Calculated properties

formula & system & method & restoring force on the chlorine atom at t = 10.11 fs [eV/Å] & restoring force on the chlorine atom at t = 22.4 fs [eV/Å] & restoring force on the chlorine atom at t = 35.6 fs [eV/Å] & restoring force on the chlorine atom at t = 55.4 fs [eV/Å] & restoring force on the chlorine atom at t = 79.6 fs [eV/Å] \\
\hline
initially clean Si(100)-p(2×2) (asymmetric dimers) with 5.1 HCl/nm² added & recoil ejection of Cl from the surface, kick along the outward normal to the Cl atom, which has 1 Cl-Si bond to the surface and is outermost, 1.18 nm² cell at 0 K, one trajectory after a recoil of 5.14 eV & r2SCAN molecular dynamics & 2.73 & 2.41 & 1.90 & 1.08 & 0.43 \\